First-principles data

amorphous Si3N4 with NH2 and NH (rearranged, 2.6 NH2/nm² replaced by F), surface unit cell of 1.16 nm² by r²SCAN+rVV10 (remark: one patch of a glass that a learned potential made) → shift of the vacuum level from the unmodified surface (against the potential deep in the slab) 0.81 eV
a single Mo adatom on Cu(100) with Co in a quarter of its top layer by RPBE (remark: not checked against measurements; functionals disagree on its spin; the added element's arrangement is assumed) → hopping diffusion barrier in the easiest direction 1.066 eV, barrier for exchange with a surface atom 0.446 eV
amorphous oxide of Ga and Zn in the atomic ratio 1:2, O atom (bonded to 1 Ga and 3 Zn; 3.15 Å from the defect) at interstitial H (charge -1; as H on metal; nearest metals Zn at 1.7 Å, Zn at 1.7 Å, Zn at 2.8 Å, Ga at 2.8 Å and Zn at 3.1 Å) by r²SCAN (remark: not checked against measurements; a learned potential made the glass; usually not the lowest form at this charge; without the cell's charged background, about 0.2 eV higher per unit of positive charge; with the core hole its sign may differ) → initial-state O 1s binding-energy shift (relative to its element's mean in the defect-free film) 0.04 eV, initial-state O 1s binding-energy shift (relative to the same atom without the defect) 0.10 eV
gaseous ScCp2, name: bis(cyclopentadienyl)scandium by PBE0-D3(BJ)//ωB97X-D3(BJ) (remark: not checked against measurements; a ground state's spin is unsure; more diffuse functions might bind the anion more; the ion is at best metastable) → adiabatic electron affinity 0.08 eV, anion vertical detachment energy 0.24 eV
reaction CH3* + O* → CH2* + OH* on the W(110) surface by harmonic transition-state theory on rev-vdW-DF2 (remark: this method missed its lab check on barriers) → log10 of the forward rate constant in s⁻¹ (200 °C, per site at unit coverages) -0.7, log10 of the forward rate constant in s⁻¹ (300 °C, per site at unit coverages) 1.7, log10 of the forward rate constant in s⁻¹ (400 °C, per site at unit coverages) 3.4, log10 of the backward rate constant in s⁻¹ (300 °C, per site at unit coverages) 8.9
low-density a-InGaZnO4 (ρ = 4.75 g/cm³), O atom (bonded to 1 In, 1 Ga and 1 Zn; 3.37 Å from the defect) at interstitial H (charge +1; as a hydroxyl; nearest metals Ga at 2.4 Å, In at 2.6 Å, Zn at 2.8 Å, Ga at 3.2 Å and Zn at 3.3 Å) by r²SCAN (remark: not checked against measurements; a learned potential made the glass; without the cell's charged background, about 0.2 eV higher per unit of positive charge; with the core hole its sign may differ) → initial-state O 1s binding-energy shift (relative to its element's mean in the defect-free film) 0.25 eV, initial-state O 1s binding-energy shift (relative to the same atom without the defect) 0.07 eV
decomposition of adsorbed Mo(CH2CHCH2)(CO)2 to adsorbed Mo(CH2CHCH2)(CO) and adsorbed CO on the Mo(110) surface by optB88-vdW//rev-vdW-DF2 (remark: this method puts whole depositions too far uphill) → reaction energy (each species adsorbed separately) 0.02 eV
Si-O bond breaking by F⁻(aq) in SiO2 modeled as a Si(OSiH3)2F-OSiH3 cluster, associative attack at 1 molar etchant, with 3 more water molecules included explicitly by ωB97M-V/C-PCM//B3LYP-D4 (remark: this method missed its lab check) → Gibbs energy of the reactant complex relative to the separated reactants (25 °C) 31.6 kJ/mol, Gibbs energy of the first transition state relative to the separated reactants (Si-F forms, 25 °C) 31.3 kJ/mol, Gibbs energy of the first intermediate relative to the separated reactants (adduct, 25 °C) 1.3 kJ/mol, Gibbs energy of the second transition state relative to the separated reactants (Si-O forms, 25 °C) 31.3 kJ/mol, Gibbs energy of the second intermediate relative to the separated reactants (adduct, 25 °C) 31.1 kJ/mol, Gibbs energy of the third transition state relative to the separated reactants (3 H transfers, 25 °C) 78.2 kJ/mol
(2×1)-reconstructed Si0.5Ge0.5(100) with each dimer atom capped by a single H, C atom (in C4H10Al; bonded to 2 H, C and Al; one of 2 alike) of reacted AlEt3 (split into C4H10Al (on Ge) and C2H5 (on Si)), adsorbed at an areal density of 0.82/nm² by HSE06 ΔSCF on r²SCAN+rVV10 geometries (remark: not checked against measurements; one random arrangement of the alloy; other products may be lower) → core-level C 1s binding-energy shift (relative to C bonded to 2 H, C and Al in gaseous AlEt3) -0.94 eV
SrPtGe (P213), DFT-r2SCAN optimised crystal structure by LAK + Boltzmann transport with a constant mean free path (remark: the same calculation in r2SCAN missed its lab check) → ordinary weak-field Hall coefficient at 295 K (negative if electron-like) 11.6 ×10⁻¹⁰ m³/C
the gas-phase dissociative ionization e⁻ + Ga(Me-amd) → Ga⁺ + Me-amd + 2 e⁻, Me-amd: N,N'-dimethylacetamidinato by ωB97M-V//ωB97X-D3(BJ) (remark: not checked against measurements) → thermochemical threshold energy at 0 K 9.52 eV
the reaction Ti(CH3CH(CH3)OH)(NH2)* → Ti(NH2)* + CH3CH(CH3)OH* on N/Ti-terminated TiN(100) by harmonic transition-state theory on rev-vdW-DF2 (remark: this method missed its lab check on barriers; only an estimate, as no saddle converged; a reactant or product has no intact minimum) → log10 of the backward rate constant in s⁻¹ (300 °C, per site at unit coverages) 10.7
M-phase (P21/c) Hf0.5Zr0.5O2 (010) film with 6 layers of metal ions and vacuum on both sides, ordered in alternate Hf and Zr planes, 1×2 simulation cell, zero adsorbate coverage by r²SCAN on r²SCAN+rVV10 geometries (remark: not checked against measurements) → surface energy (mean of both faces) 1.46 J/m², energy relative to the bulk monoclinic (P21/c) phase 404.6 meV per cation, magnitude of the difference between its faces' vacuum levels 0.02 eV
gas-phase abstraction from RhCl(CO)2 by atomic hydrogen to form Rh(CO)2 and HCl by transition-state theory with Eckart tunneling on PBE0-D3(BJ)//ωB97X-D3(BJ) (remark: not checked against measurements; in ωB97M-V at 300 °C it's limited by collisions, so only an upper bound; part of the path wasn't followed, so the barrier may be higher; overstated, as the saddle lies below the reactants) → log10 of the rate constant in cm³ molecule⁻¹ s⁻¹ (100 °C, high-pressure limit) -8.7, log10 of the rate constant in cm³ molecule⁻¹ s⁻¹ (200 °C, high-pressure limit) -8.6, log10 of the rate constant in cm³ molecule⁻¹ s⁻¹ (300 °C, high-pressure limit) -8.6, log10 of the rate constant in cm³ molecule⁻¹ s⁻¹ (400 °C, high-pressure limit) -8.5
Si-terminated CoSi2(111): SiCl3OC(CH3)(CHC(CH3)(O))* -> SiCl2OC(CH3)(CHC(CH3)(O))* + Cl* by harmonic transition-state theory on optB88-vdW//rev-vdW-DF2 (remark: the same calculation in rev-vdW-DF2 missed its lab check on barriers; a lower, chelated state may have been missed) → log10 of the forward rate constant in s⁻¹ (200 °C) 1.3, log10 of the forward rate constant in s⁻¹ (300 °C) 3.3, log10 of the forward rate constant in s⁻¹ (400 °C) 4.7
Ge-Si bond breaking by F⁻(aq) in SiGe modeled as a GeH2(OH)-SiH3 cluster, associative attack at 1 molar etchant, with 3 more water molecules included explicitly by DLPNO-CCSD(T)/CBS//B3LYP-D4 plus ωB97M-V/SMD solvation (remark: this method missed its lab check; no saddle was found, so a constrained structure stands in for it; in ωB97M-V/SMD it lies below a neighboring minimum, so is no barrier from that side) → Gibbs energy of the third transition state relative to the separated reactants (Ge-O forms, 25 °C) 140.3 kJ/mol
AlN (aluminum nitride), Cl substitutional on N, neutral, Cl relaxed off-center, defect concentration 1 × 10²⁰ cm⁻³, 300 K, RTA by HSE06 (partly with r²SCAN force constants) + T-matrix and Boltzmann transport (remark: the same calculation in r2SCAN missed its lab check; the change in the bonds probably reaches beyond the atoms calculated) → phonon frequency (below which 50% of the heat is carried) 5.4 THz, phonon mean free path (below which 50% of the heat is carried) 52 nm
Ge–Hg pair (neutral atoms, isolated), lowest-lying state found, measured from the free-atom dissociation limit by scalar-relativistic PBE0 (remark: not checked against measurements) → interaction energy (0.35 Å apart) 8830.9 eV, interaction energy (0.4 Å apart) 6070.4 eV, interaction energy (0.45 Å apart) 4290.7 eV, interaction energy (0.5 Å apart) 3068.9 eV, interaction energy (0.6 Å apart) 1613.8 eV, interaction energy (0.7 Å apart) 910.3 eV
AlN:La (8.33 cat%), layered hexagonal structure with the layers fixed flat, epitaxial constraint: wurtzite-phase (0001), biaxial strain +1%, single quasirandom configuration, Al44La4N48 by GGA-PBEsol (remark: the same calculation in HSE06 missed its lab check) → calculated band gap (counting any defect levels) 2.39 eV
hexagonal La2O3(0001) surface with a hydroxyl density of 10.0 OH/nm², reaction aniline → NHPh* + H* (by N-H scission), 1.20 nm² surface unit cell by optB88-vdW//r²SCAN+rVV10 (remark: r2SCAN+rVV10 missed its lab check on barriers; includes a rearrangement of the surface; the slab has a lower form; the surface has many forms, and lower ones may exist) → activation barrier (from the adsorbed state) 0.40 eV
gas-phase reaction Ru(CO)4(PMe3) → Ru(CO)4 + PMe3 by ωB97M(2)//PBE0-D3(BJ) (remark: this method missed its lab check) → bond dissociation enthalpy at 298 K 200.0 kJ/mol
Pd-site Tl in amorphous Pd78Cu6Si16, site average by PBEsol on r²SCAN geometries (remark: the same calculation in r2SCAN missed its lab check; a learned potential made the glass; only 2 sites gave a value; sites were chosen for an easy hop of the host's atom) → activation energy of the vacancy hop relative to Pd's own (barrier difference less binding) -0.35 eV
Pd3B (Pnma), DFT-r2SCAN optimised structure, c0 < a0 < b0 by HSE06 + Boltzmann transport with a constant relaxation time (remark: the same calculation in r2SCAN missed its lab check on Hall coefficients for a constant mean free path) → ordinary weak-field Hall coefficient at 295 K (negative if electron-like) (field along a) 0.578 ×10⁻¹⁰ m³/C, ordinary weak-field Hall coefficient at 295 K (negative if electron-like) (field along b) 0.596 ×10⁻¹⁰ m³/C, ordinary weak-field Hall coefficient at 295 K (negative if electron-like) (field along c) -4.59 ×10⁻¹⁰ m³/C, ordinary weak-field Hall coefficient at 295 K (negative if electron-like) (averaged over directions) -1.14 ×10⁻¹⁰ m³/C
gas-phase dissociative electron attachment e⁻ + Sn(nBu)Cl3 → Sn(nBu)Cl2⁻ + Cl by ωB97M-V//ωB97X-D3(BJ) (remark: not checked against measurements) → thermochemical threshold energy at 0 K 0.70 eV